Calculated properties

Ba₂ZnTeO₆ in I4/mmm, rubidium replacing barium, substituted fraction x = 1/6
functional: PBEsol
substitution energy: 4.74 eV

CdHgZnTe₃ in P1, antimony replacing tellurium (site 1 of 6), substituted fraction x = 1/18
functional: PBE
remark: doubtful: it includes the strain energy of another functional's geometry
substitution energy: 1.27 eV